Simulation summary

Zn₂SiSe₄ (space group I4̄2m); r²SCAN; ΔE_f -0.70 eV atom⁻¹
Ni₇GeAs₂ (space group I4/mmm); r²SCAN; ΔE_f -0.23 eV atom⁻¹
Mg3CrV16O36 (space group P1); r²SCAN+U; ΔE_f -2.47 eV atom⁻¹
Cu₅Sn₂Te₇ (space group C2); r²SCAN; ΔE_f -0.18 eV atom⁻¹